Simulation summary

RbHfNF2 in I4/mmm
functional: DFT (PBE)
formation energy from the elements: -2.40 eV per atom

Mn<sub>2</sub>O<sub>5</sub> in Cmmm
functional: r2SCAN+U
formation energy from the elements: -1.12 eV per atom

Ga2O3 in P21/m
functional: r2SCAN+U
formation energy from the elements: -2.16 eV per atom
experiment: Ga2O3 (C2/m): formation enthalpy = -1080 kJ/mol, or -2.24 eV/atom (298 K)

K<sub>2</sub>CrI<sub>4</sub>F in P4/mmm
functional: r2SCAN+U
formation energy from the elements: -1.50 eV per atom

monoclinic potassium chlorate(V)
functional: DFT (r2SCAN)
formation energy from the elements: -0.81 eV per atom
experiment: formation enthalpy = -93.5 kcal/mol (monoclinic, 298 K)

Ca<sub>5</sub>NiCd<sub>4</sub> in P-1
functional: DFT (r2SCAN)
formation energy from the elements: -0.25 eV per atom

SrTaF7 in R3m
functional: PBE0
formation energy from the elements: -3.67 eV per atom

ScRhSi in Pnma
functional: DFT (PBE)
formation energy from the elements: -1.11 eV per atom

CsPa(BO<sub>3</sub>)<sub>2</sub> in I4<sub>1</sub>/amd, spin-unpolarized
functional: DFT (r2SCAN)
formation energy from the elements: -2.94 eV per atom

SrFe5NbO11 in P63mc
functional: r2SCAN+U
formation energy from the elements: -2.15 eV per atom

PbSn<sub>2</sub>IF<sub>5</sub> in Cm
functional: optB86b-vdW
formation energy from the elements: -2.10 eV per atom

Ca(OH)<sub>2</sub> (calcium dihydroxide) in C2/c
functional: hybrid DFT (HSE06)
formation energy from the elements: -1.91 eV per atom
experiment: Ca(OH)2 (portlandite, P-3m1): formation enthalpy = -2.044 eV/atom (298 K)

RbLi2Br3 in Cmc21
functional: r2SCAN+rVV10
formation energy from the elements: -1.79 eV per atom

RaBa<sub>3</sub>Ta<sub>2</sub>O<sub>9</sub> in P3
functional: DFT (r2SCAN)
formation energy from the elements: -3.19 eV per atom

YBiTe3 in R3m
functional: r2SCAN+rVV10
formation energy from the elements: -0.95 eV per atom

VMo<sub>2</sub>C<sub>2</sub> in Cmc2<sub>1</sub>
functional: DFT (r2SCAN)
formation energy from the elements: -0.31 eV per atom